The (100) surface of CdHg2SeTe2 [Imm2] (6.8 Å film) was studied in r2SCAN+D3(BJ)+SOC (remark: doubtful: it includes the strain energy of another functional's geometry), where its E_surf equals 0.34 J/m².
Within HSE, scandium titanium antimonide (ScTi2Sb) [Cmcm] is found to have an electronic DOS in a window of about ±0.2 eV centered on the Fermi energy of 0.540 states/eV per atom.
Within LMBJ, W2Mo2S2Te5Se [Cm] is found to have a calculated band gap Eg of 0.99 eV.
A neutral Ge vacancy (V_Ge) (site 4 of 5) in Ge5Se2Te3 [Cm] (30-atom cell, from the pure elements) was studied in HSE (remark: doubtful: it includes the strain energy of another functional's geometry), where its ΔEf equals 0.72 eV.